crystal & space group & method & result \\
\hline
Co₃Sc₂Zn & P6₃/mmc & r²SCAN & field gradient Vzz (Sc) -0.88 ×10²¹ V/m²; field gradient's asymmetry (Sc) 0.00; quadrupole coupling size (Sc) 4.70 MHz; highest NQR line (Sc) 1.01 MHz; field gradient Vzz (Co) 0.96 ×10²¹ V/m²; field gradient's asymmetry (Co) 0.22 \\
SbSe₇Sn₄ & Cm & r2SCAN+rVV10 & field gradient Vzz (Sb) -6.57 ×10²¹ V/m²; field gradient's asymmetry (Sb) 0.18; quadrupole coupling size (Sb) 86.2 MHz; highest NQR line (Sb) 25.7 MHz \\
AgAu₂Ca & Cmcm & r²SCAN & field gradient Vzz (Ca) -0.53 ×10²¹ V/m²; field gradient's asymmetry (Ca) 0.16; quadrupole coupling size (Ca) 0.525 MHz; highest NQR line (Ca) 0.112 MHz; field gradient Vzz (Ag) 3.53 ×10²¹ V/m²; field gradient's asymmetry (Ag) 0.46 \\
SiV₂ & Pnma & r²SCAN & field gradient Vzz (Si) 2.41 ×10²¹ V/m²; field gradient's asymmetry (Si) 0.06 \\